Calculated properties

monoclinic scandium yttrium aluminum oxide (Sc2YAlO6) in Cm by PBEsol -> calculated band gap 3.70 eV
orthorhombic BeIBr in Ima2 by GW (G0W0 from PBEsol) -> calculated band gap 6.39 eV